| formula | space group | system | functional | remark | work function [eV] |
|---|---|---|---|---|---|
| ScZrRuFe | F-43m | (110) surface, 11.1 Å film | r²SCAN | doubtful | 4.15 |
| Sn3AuBa | I4mm, no. 107 | (100) surface plane, 5.0-Å-thick slab | r²SCAN | - | 4.00 |